When monoclinic Ga2TeSSe (space group Cc) is calculated with vdW-DF3-opt2 (remark: doubtful: the cell and its end members may not have kept one structure), the mixing energy relative to Ga2S2Se and Ga2Te2Se in the I41md structure is -11.11 meV atom⁻¹.

When Ga4Te3SSe2 (space group Cm) is calculated with DFT-PBEsol (remark: doubtful: the cell and its end members may not have kept one structure), the mixing energy relative to Ga2S2Se and Ga2Te2Se in the I41md structure is 4.854 meV atom⁻¹.